Simulation summary

| Compound | Space group | Case | experimental value | Functional | Remark | Result |
|---|---|---|---|---|---|---|
| Mn5Si3-type Y₅Si₃ | - | point defect Ge_Si, 1 out of 12 | - | rev-vdW-DF2 | doubtful: it includes the strain energy of another functional's geometry | substitutional energy -0.30 eV |
| P1 Sn1 Sr1 | P4/nmm, tetragonal | (100) facet, film 8.6 angstroms in thickness | - | DFT-PBEsol | - | mean NN distance 2.623 Å; vertical distance between the film's topmost and bottommost nuclei 6.428 Å; shortest interatomic distance 2.397 Å |
| InAlN2 | P3m1 | neutral Li interstitial, 36-atom cell | Al0.5In0.5N (alloy, wurtzite, P63mc): optical gap 2.56 eV (film, sputtered on sapphire, degenerate n-type 10^20-10^21 cm-3, Burstein-Moss shifted) | mBJ | - | calculated maximum gap around the Fermi energy 1.812 eV; calculated highest occupied to lowest unoccupied eigenvalue gap 0.000 eV |
| N2 V1 Zr1 | R3̄m, rhombohedral | (101̄0) facet, film 3.6 angstroms in thickness | - | DFT (r2SCAN) | - | mean NN distance 1.987 Å; vertical distance between the film's topmost and bottommost nuclei 3.579 Å; shortest interatomic distance 1.760 Å |